Computed values

Nb4Sr3O12 in Im-3, #204, neutral strontium-site vacancy, 38 atoms per supercell, pure elements as reference / PBEsol (remark: doubtful) / ΔEf: 3.79 eV
In2Ag in Fm-3m, #225, neutral nitrogen at an interstitial site, supercell of 24 atoms, under indium-rich conditions / HSE06 (remark: doubtful: it includes the strain energy of another functional's geometry) / ΔEf: 3.02 eV
La2BaO4 in Cmcm, #63, neutral lanthanum on the barium site, 28 atoms per supercell, pure elements as reference / r2SCAN+D3(BJ) / ΔEf: -0.10 eV
PdCuSn4 in Fmmm, neutral Pd vacancy, 24-atom cell, from the pure elements / HSE06 (remark: doubtful: it includes the strain energy of another functional's geometry) / ΔEf: 1.70 eV
Sn4Pt3 in R-3m, #166, neutral platinum-site vacancy (next to 1 Pt and 7 Sn), supercell of 28 atoms, under tin-rich conditions / LAK (remark: doubtful: it includes the strain energy of another functional's geometry) / ΔEf: 0.67 eV
Nb5TaAs2P4 in Cm, #8, neutral arsenic-site vacancy (site 2 of 2), 36 atoms per supercell, pure elements as reference / r2SCAN+SOC (remark: doubtful: it includes the strain energy of another functional's geometry) / ΔEf: 4.02 eV
Al6IrSi2 in P31m, #157, neutral aluminum-site vacancy (4-fold site), 27 atoms per supercell, pure elements as reference / rev-vdW-DF2 (remark: doubtful: it includes the strain energy of another functional's geometry) / ΔEf: 1.63 eV
Rh3MgB in Amm2, #38, neutral magnesium on the rhodium site (14-fold site), 30 atoms per supercell, pure elements as reference / PBEsol / ΔEf: 0.79 eV